Formula	Space group	Theory	Energy of mixing from VMo and VMn in the Pm-3m structure [meV/atom]
MoMnV$_2$	P4/mmm	PET-OMat-S (machine-learned potential)	56.25